Simulation summary

At the r²SCAN level, a near-interface Si dangling bond with three Si back-bonds at HfSiO4/Si(001) (0.6 Å into the Si from interface 1, the upper (001) face of Si against HfSiO4, total charge +1, reaction: Si-H + H in a bond of the channel → bare Si + H2) (remark: one path at one site in one model; the H2 is bound to the site; the reactants have a lower arrangement; only H's modes are counted; the same calculation in HSE06 missed its lab check) shows a zero-point correction to the forward barrier (with hydrogen) of -0.072 eV, a zero-point correction to the forward barrier (with deuterium) of -0.051 eV, a zero-point correction to the reverse barrier (with hydrogen) of -0.047 eV, a zero-point correction to the reverse barrier (with deuterium) of -0.033 eV, a zero-point correction to the reaction energy (with hydrogen) of -0.025 eV and a zero-point correction to the reaction energy (with deuterium) of -0.018 eV.
According to r²SCAN, a Si dangling bond (backed by three O) near the interface of SiO2 on Si0.75Ge0.25(110) strained to Si (4.3 Å into the amorphous SiO2 from interface 2, total charge 0, reaction: Si-H + HF → Si-F + H2) (remark: one path at one site in one model; the products have a lower arrangement; only H's modes are counted; not checked against measurements) has a zero-point correction to the forward barrier (with hydrogen) of -0.132 eV, a zero-point correction to the forward barrier (with deuterium) of -0.093 eV, a zero-point correction to the reverse barrier (with hydrogen) of 0.031 eV, a zero-point correction to the reverse barrier (with deuterium) of 0.022 eV, a zero-point correction to the reaction energy (with hydrogen) of -0.163 eV and a zero-point correction to the reaction energy (with deuterium) of -0.115 eV.